{"compound": "(0001) surface of β-Si3N4 terminated by NH2 (6.0 nm⁻²) and NH (6.0 nm⁻²)", "system": "etch step (*N)SiF3 + H(g) → *N• + SiHF3(g) (H• breaking the last Si-N back bond, from the Si side; once the site has reacted with 2 HF), 1.50 nm² surface cell", "method": "rev-vdW-DF2//r2SCAN+rVV10", "remark": "r2SCAN+rVV10 missed its lab check on barriers; a lower path may exist; any barrier to the etchant's arrival is left out; semilocal DFT tends to lower or remove radicals' barriers; the saddle covers only a later part of the step", "activation energy from the adsorbed state [eV]": 0.51, "ETS (relative to separated reactants) [eV]": 0.36, "largest forward energy span between any two states of the reaction profile, including desorption [eV]": 0.58}
{"compound": "gas-phase reaction Ir(EtCp)(CO)2 + OH → Ir(cyclo[C(CHCH3)CHCHCHCH])(CO)2 + H2O", "method": "transition-state theory with Eckart tunneling on PW6B95-D3(BJ)//ωB97X-D3(BJ)", "remark": "not checked against measurements; overstated, as the saddle lies below the reactants", "log10 k at 100 °C (high-pressure limit, k in cm³ molecule⁻¹ s⁻¹)": -10.4, "log10 k at 200 °C (high-pressure limit, k in cm³ molecule⁻¹ s⁻¹)": -11.0, "log10 k at 300 °C (high-pressure limit, k in cm³ molecule⁻¹ s⁻¹)": -11.4, "log10 k at 400 °C (high-pressure limit, k in cm³ molecule⁻¹ s⁻¹)": -11.6}
{"compound": "reaction RhF6* → RhF5* + F* on Si-terminated MnP-type RhSi(011) (axes b < a < c) precovered with 7.6 Cl per nm²", "system": "surface cell area 1.58 nm²", "method": "harmonic transition-state theory on rev-vdW-DF2", "remark": "this method missed its lab check on clean surfaces' barriers; the layer rearranges into a higher form than its reference, and a lower one may exist; any barrier to entering the layer is left out; may be too fast, as any rise to the separated fragments isn't counted", "base-10 logarithm of the reaction probability per incident gas molecule at 300 °C, if not blocked by the layer": 0.0}
{"compound": "unsupported (110) slab of rutile GeO2 (space group P42/mnm) containing 6 cation layers", "system": "unterminated 2×1 slab cell, 36 Å², 1 Si replacing Ge, dopants in the middle of the slab", "method": "one-shot HSE06 on r2SCAN+rVV10 orbitals and geometries", "remark": "not checked against measurements", "solution energy (taking up α-cristobalite and giving off rutile GeO2) [eV per Si]": 0.840}
{"compound": "dissociation of adsorbed H2 into 2 H adatoms on Rh(211) with CH2CHCH2 preadsorbed at 2.8 nm⁻²", "system": "surface cell area 1.07 nm²", "method": "harmonic transition-state theory on RPBE//rev-vdW-DF2", "remark": "the barrier may be too high, as the path starts above the reactants' lowest state", "log10 of the reverse rate constant in s⁻¹ at 300 °C, per site at unit coverages": 5.8, "base-10 logarithm of the reaction probability per incident gas molecule at 300 °C, if not blocked by the layer": -4.7}
{"compound": "defect complex of an oxygen vacancy and an added nitrogen atom near the a-HfO2/a-SiO2 heterointerface", "system": "in the amorphous HfO2, 0.3 Å away from interface 1", "method": "HISS", "remark": "one site in one model; shallow levels aren't counted", "q(EF = E_VBM), a-HfO2 [e]": 2, "stable charge q with the Fermi energy at the amorphous HfO2 conduction-band edge [e]": -1}
{"compound": "amorphous Ga2O3 (a-Ga2O3)", "system": "O atom (bonded to 3 Ga; 3.68 Å from the defect) at an O vacancy holding one H (charge -1; as H on metal; the missing O was bonded to 3 Ga; nearest metals Ga at 1.4 Å, Ga at 1.5 Å, Ga at 2.6 Å, Ga at 2.8 Å and Ga at 3.4 Å)", "method": "HSE06 on r2SCAN geometries", "remark": "such values missed their lab check; a learned potential made the glass; the structure isn't a minimum in HSE06; metals trap two of the electrons", "C_Q(¹⁷O) [MHz]": 4.25}
{"compound": "amorphous InGaZnO_x (In/Ga/Zn molar ratio 2/1/3)", "system": "Ga atom (bonded to 4 O; 3.15 Å from the defect) at interstitial H (charge -1; as H on metal; nearest metals Ga at 1.6 Å, In at 1.9 Å, Zn at 2.7 Å, Zn at 3.0 Å and Ga at 3.2 Å)", "method": "DFT (r2SCAN)", "remark": "not checked against measurements; a learned potential made the glass; usually not the lowest form at this charge; without the cell's charged background, about 0.2 eV higher per unit of positive charge; with the core hole its sign may differ", "Ga 1s binding energy shift in the initial-state approximation, relative to the Ga mean in the pristine film [eV]": -0.15, "Ga 1s binding energy shift in the initial-state approximation, relative to the same atom without the defect [eV]": -0.02}
{"compound": "wurtzite aluminum nitride", "space_group": "P63mc, No. 186", "system": "Ca-H pair (Ca_Al–H_i), spin-polarized, total moment 1 μB at charge state -1 and 0 μB at charge state -2", "method": "hybrid DFT (HSE06)", "remark": "one charge is never the lowest (negative U); the pair isn't bound at some charges", "charge-state transition level (1-/2-) referenced to the VBM [eV]": 2.82, "charge-state transition level (1-/2-) under the CBM [eV]": 2.78}
{"compound": "amorphous InGaZnO_x (In/Ga/Zn molar ratio 1/1/2)", "system": "Ga atom (with a share of the trapped electrons; neighbours O at 1.84, 1.98 and 1.98 Å; nearest metal Ga at 2.48 Å; 1.42 Å from the defect) at an O vacancy with one H 2.1 Å away (charge -1; as H on metal; the missing O was bonded to 2 Ga and 1 Zn; the metals nearest to the vacant site are Ga at 1.4 Å, Ga at 1.4 Å, Zn at 2.1 Å, In at 3.1 Å and Zn at 3.1 Å)", "method": "HSE06 on r2SCAN geometries", "remark": "such values missed their lab check; a learned potential made the glass; metals trap two of the electrons, and in HSE06 such forms are almost never as stable as charge +1", "NQCC C_Q for Ga-71 [MHz]": -33.7, "asymmetry parameter η of the electric field gradient tensor": 0.81}
{"compound": "non-crystalline Ga-Zn oxide of metal composition Ga:Zn = 2:1", "system": "Zn atom (bonded to 3 O; to 4 O without the defect; 2.57 Å from the defect) at an O vacancy with one H 2.8 Å away (charge -1; as H on metal; the missing O was bonded to 2 Ga and 1 Zn; the metals nearest to the vacant site are Ga at 1.5 Å, Ga at 1.5 Å, Zn at 2.6 Å, Ga at 3.5 Å and Zn at 3.5 Å)", "method": "LAK on r2SCAN geometries", "remark": "such values missed their lab check; a learned potential made the glass; metals trap two of the electrons", "QCC C_Q for Zn-67 [MHz]": 52.3}
{"compound": "conversion of adsorbed NH3 and adsorbed fluorine into adsorbed NH2 and adsorbed HF on Ir(100)", "method": "harmonic transition-state theory on RPBE//rev-vdW-DF2", "remark": "a lower minimum lies just before the saddle", "log10(kf/s⁻¹) at 200 °C, per site at unit coverages": 4.3, "log10(kf/s⁻¹) at 300 °C, per site at unit coverages": 5.7, "log10(kf/s⁻¹) at 400 °C, per site at unit coverages": 6.6}
{"compound": "amorphous InGaZnO_x (In/Ga/Zn molar ratio 1/3/2)", "system": "O atom (bonded to 3 Ga; 3.88 Å from the defect) at interstitial H (charge -1; as H on metal; nearest metals Zn at 1.8 Å, In at 2.0 Å, Zn at 2.6 Å, Ga at 2.8 Å and Ga at 2.9 Å)", "method": "DFT (r2SCAN)", "remark": "not checked against measurements; a learned potential made the glass; usually not the lowest form at this charge; without the cell's charged background, about 0.2 eV higher per unit of positive charge; with the core hole its sign may differ", "O 1s binding energy shift in the initial-state approximation, relative to the O mean in the pristine film [eV]": 0.16, "O 1s binding energy shift in the initial-state approximation, relative to the same atom without the defect [eV]": 0.00}
{"compound": "splitting of the Si–O linkage of Si(OH)3-OSi(NH2)3 (a molecular model of silicon oxynitride) by the OH⁻ anion in aqueous media", "system": "3 extra explicit H2O, [etchant] = 1 M, associative pathway", "method": "LC-ωPBE-D3(BJ)/SMD//B3LYP-D4", "remark": "this method missed its lab check; the change with temperature is unreliable", "decadic logarithm of the Eyring–Polanyi rate per bond in s⁻¹ at 80 °C with etchant at 1 mol dm⁻³": 3.1}
{"compound": "aqueous complex formation ([Co(H2O)6]^2+ + C4H5NO4^2- = [Co(C4H5NO4)(H2O)3] + 3 H2O)", "system": "ligand, in any protonation state: L-aspartate", "method": "LC-ωPBE-D3(BJ)/SMD//B3LYP-D4 with no outer waters", "remark": "the same calculation in ωB97M-V/SMD missed its lab check; the method's mean absolute error on like measurements is 10.4 log units", "lg K for complex formation at 25 °C": 22.3}
{"compound": "non-crystalline As2Se3", "system": "reaction Se-Se + HF → Se-F + H-Se of one molecule with one Se-Se bond, at one 2.37 Å bond picked as typical, with the attacked Se bonded to 1 Se and 1 As, and the leaving Se to 1 Se and 1 As at an angle of 90° to the bond, in the product", "method": "r2SCAN+rVV10", "remark": "a learned potential made the glass", "Bader charge on Se at the site of attack [e]": 0.31, "partial charge (Bader) on the leaving Se [e]": -0.11, "partial charge (Bader) on the molecule's F [e]": -0.65, "net Bader charge on the transferring H [e]": 0.00}
{"compound": "non-crystalline In-Zn oxide of metal composition In:Zn = 2:1", "system": "O atom (bonded to 4 In at 2.13 to 2.42 Å), quenched, defect-free, sample ID 8", "method": "r2SCAN with semicore states", "remark": "such values missed their lab check; a learned potential made the glass", "C_Q(¹⁷O) [MHz]": 1.87}
{"compound": "rhombohedral bismuth selenide", "system": "interstitial Pd atom (Pd_i), each chemical potential set to the energy per atom of the pure element", "method": "r2SCAN+rVV10 with HSE06 band edges", "remark": "a lower state may be missing; not checked against measurements", "defect formation energy at mid-gap [eV]": 0.54, "defect charge state q (EF at midgap) [e]": 1}
{"compound": "H/Si0.5Ge0.5(100)-(2×1) with two H per dimer (one on each atom)", "system": "band of the C-C stretch of CH3 bonded to C (mixed with the N-C stretch of CH2 bonded to C and N; the lower in wavenumber of 2 such; 2 modes per cell) at the reacting site after the step Si-H* + Hf(NEtMe)4 → Si-Hf(NEtMe)3* + HNEtMe, cell area 1.2 nm²", "method": "DFT (PBEsol)", "remark": "not checked against measurements; one random arrangement of the alloy; the product may have lower forms", "IIR per cell (E ⊥ surface) [km/mol]": 3.6}
{"compound": "bare tetragonal SrTiO3(001), TiO2-ended", "system": "ordered monolayer of the phosphonic acid C10H6F17O3P (R-PO(OH)2 → RPO3H* + H*, R = 1H,1H,2H,2H-perfluorodecyl, H* on a surface anion), molecules packed at 2.2 per nm², 2 to a cell", "method": "rev-vdW-DF2", "remark": "not checked against measurements", "SAM formation energy per molecule vs the unfunctionalized surface and gas-phase precursor (negative if exothermic) [eV]": -3.57, "SAM formation energy per area vs the unfunctionalized surface and gas-phase precursor (favorable when negative) [eV/nm²]": -7.9}
{"compound": "gaseous In2(C5H10N)2(Me)4 in the saturated vapor over solid In2(C5H10N)2(Me)4 (C5H10N has SMILES [NH-]C1CCCC1)", "system": "molecular crystal, space group P21, hypothetical packing copied from the Al analogue", "method": "r2SCAN-D4//rev-vdW-DF2", "remark": "the same calculation in rev-vdW-DF2 missed its lab check on differences between like compounds; melting and decomposition are ignored; this method overstates metal-organics' vapor pressures, on average over tenfold; the real compound may be bridged, and far less volatile", "amount fraction at the temperature at which the equilibrium vapour pressure is 1 Torr": 1}
{"compound": "boron nitride (BN)", "space_group": "F-43m, No. 216", "system": "C-Si pair (C_N–Si_B), lowest-energy structure taken separately for each charge", "method": "hybrid DFT (HSE06)", "remark": "a charge isn't stable at this strain; not checked against measurements", "(+1/0) charge transition level above the VBM at +1.5% hydrostatic volume change [eV]": -0.007, "Ev-referenced +1/0 charge-state transition energy at -2% biaxial strain in the (001) plane, most favourable orientation [eV]": -0.032, "Ev-referenced +1/0 charge-state transition energy at +2% biaxial strain in the (001) plane, most favourable orientation [eV]": -0.135, "defect level E(+1/0) − Ev in the most stable orientation, uniaxially stressed along [110] to -1% strain [eV]": -0.015, "defect level E(+1/0) − Ev in the most stable orientation, uniaxially stressed along [110] to +1% strain [eV]": -0.031}
{"compound": "initially bare (10-10) surface of wurtzite ZnO, with 3.0 nm⁻² O each replaced by 2 Br", "system": "1.34 nm² surface cell", "method": "r2SCAN+rVV10", "remark": "a rebuilt layer, which a real surface needn't reach", "change in vacuum level on surface modification, aligned to the potential in the slab interior [eV]": 0.39}
{"compound": "W(110), with half a layer of O in threefold hollows (2×1), after adsorbing 7.1 F per nm²", "system": "removal of one surface atom as WOF4(g), 1.13 nm² cell", "method": "r2SCAN+rVV10", "remark": "not checked against measurements; a rebuilt layer, which a real surface needn't reach; an upper bound", "removal energy at the easiest site found, with any ligands taken from the surface [eV]": 5.36}
{"compound": "gas-phase conversion of Al(CH3)3 to Al(CH3CH2O)(CH3)2 via protonolysis by CH3CH2OH with release of CH4", "method": "ωB97X-D3(BJ)", "entropy change from separated reactants to the transition state on the singlet potential energy surface at 298 K and 1 bar [J/(mol K)]": -171.7, "ZPVE term in the enthalpy barrier for the singlet channel with respect to infinitely separated reactants [kJ mol⁻¹]": -1.7}
{"compound": "C dangling bond (backed by three Si, a C adatom over a second-layer C) with added NH2 near the interface of SiO2 on the polar faces of 4H-SiC", "system": "0.4 Å inside the amorphous SiO2 layer from interface 1, which it forms with the Si face ((0001)) of 4H-SiC", "method": "HISS", "remark": "one site in one model; shallow levels aren't counted; a lower structure may be missing; the passivant also bonds to other atoms; the defect moves or rebonds away from this site; its depth differs with its charge", "thermodynamically stable charge state with EF at the 4H-SiC valence band maximum [e]": 2, "stable charge state at the CBM of 4H-SiC [e]": 0.00}
{"compound": "hydroxylated m-HfO2(-111) (2.3 terminal OH and 2.3 μ-OH per nm²)", "system": "gain peak (mostly the C-H stretch of CH2 bonded to Al and C) in the infrared difference spectrum (after less before, reacting groups only, field normal to the surface, 20 cm-1 line width) of the step O-H* + AlEt3 → O-AlEt2* + C2H6, cell area 1.3 nm²", "method": "r2SCAN+rVV10", "remark": "such values missed their lab check in r2SCAN+rVV10; the product may have lower forms", "wave number (harmonic) [cm-1]": 2896}
{"compound": "non-crystalline In-Zn oxide of metal composition In:Zn = 1:2", "system": "O atom (bonded to 4 Zn; 2.76 Å from the defect) at interstitial H (charge -1; as H on metal; nearest metals In at 1.8 Å, Zn at 1.9 Å, Zn at 2.1 Å, In at 2.9 Å and In at 2.9 Å)", "method": "LAK on r2SCAN geometries", "remark": "such values missed their lab check; a learned potential made the glass; usually not the lowest form at this charge", "C_Q(¹⁷O) [MHz]": -1.96}
{"compound": "H-terminated Si(111) (apart from the reaction site)", "system": "band of the bend of SiH bonded to two Cl and Si (2 modes per cell) at the reacting site after the step SiHCl3(g) → SiHCl2* + Cl* (at two neighbouring top atoms (bare Si and bare Si)), cell area 1.2 nm²", "method": "rev-vdW-DF2", "remark": "not checked against measurements; the product may have lower forms", "IIR per cell (E ⊥ surface) [km/mol]": 52}
{"compound": "C on Ga's site with added H near the interface of Al2O3 on GaN(0001)", "system": "distance from interface 1 5.9 Å, within GaN, (0001) Ga-face in contact with Al2O3", "method": "DFT (r2SCAN)", "remark": "one site in one model; the passivant doesn't stay bonded at the defect; not checked against measurements", "H passivation (binding) energy vs. interstitial H at 5.1 Å depth in GaN, EF − E_VBM = 0 in GaN, positive if bound [eV]": 1.60, "binding energy (bound if positive) versus interstitial H at a depth of 5.1 Å in GaN, Fermi energy at mid-gap of GaN [eV]": 1.60}
{"compound": "Zr-on-Al substitutional defect near the amorphous ZrO2/amorphous Al2O3 heterointerface", "system": "distance to interface 1 = 1.0 Å, in a-Al2O3, O coordination number 5", "method": "TASK", "remark": "one site in one model; shallow levels aren't counted", "q(EF = E_VBM), a-ZrO2 [e]": 1, "stable charge q with the Fermi energy at the amorphous ZrO2 conduction-band edge [e]": -1}
{"compound": "Si-Si bond-cleavage reaction of SiH2(NH2)-SiH3 with HF in aqueous medium (Si-rich silicon nitride cluster model)", "system": "3 extra explicit H2O, [etchant] = 1 M, associative pathway", "method": "ωB97M-V/SMD//B3LYP-D4", "remark": "this method missed its lab check; in ωB97M-V/SMD it lies below a neighboring minimum, so is no barrier from that side; a structure keeps a stray imaginary mode", "ΔG of TS2 vs. separated reactants (Si–O formation, 25 °C) [kJ mol⁻¹]": -0.2}